First-principles data

We ran r2SCAN on the (010) surface of Sc3Mn2PdGe3 (Amm2) (16.9 Å thin film) (remark: not the ground state; doubtful) and found that its vacuum work function is 3.37 eV.

When the (10-11) surface of Ti2PdCu2Zn2 (R-3m) (10.8 Å thin film) is calculated with r2SCAN (remark: doubtful), the vacuum work function is 3.69 eV.

When the (110) surface of Nb3Au (P4/mmm) (7.1 Å film) is calculated with v2-sregTM, the vacuum work function is 4.50 eV.

When the (100) surface of Co5Cu2 (Immm) (3.7 Å film) is calculated with r2SCAN, the vacuum work function is 4.27 eV.